Simulation summary

[AM05] hcp Co (space group P6_3/mmc, #194), parallel spins: magnetic moment per atom = 1.53 μB per atom [measured: Co (hcp, P63/mmc): saturation moment per atom 1.7 μB]